Simulation summary

Calculations on tetragonal LaC₂ (r2SCAN structure) with GGA-PBEsol yield a ρλ along the a axis at constant λ of 14.4 ×10⁻¹⁶ Ω m², a ρ₀λ product along c (constant mean free path approximation) of 9.81 ×10⁻¹⁶ Ω m² and a constant-mean-free-path ρλ (harmonic mean over the three principal axes) of 12.5 ×10⁻¹⁶ Ω m².